Computed values

We ran PET-OMat-S (machine-learned potential) on a neutral vacancy on the Ru sublattice in V3Ru [Fm-3m, No. 225] (32-atom supercell, Ru-rich conditions) and found that its formation energy is 4.12 eV.

We ran r2SCAN+SOC on Sn-site Bi in 312 MAX phase Hf3C2Sn (substituted fraction x = 1/6) (remark: doubtful: it includes the strain energy of another functional's geometry) and found that its energy of substitution is 0.85 eV.